First-principles data

Crystal  System  lab value  Functional  Calculated lowest direct band-gap energy E_dir [eV]
chalcopyrite copper aluminium ditelluride  [100] axis strained uniaxially by -1.6%  unstrained CuAlTe2 (I-42d): band gap = 2.06 eV  PBEsol  1.174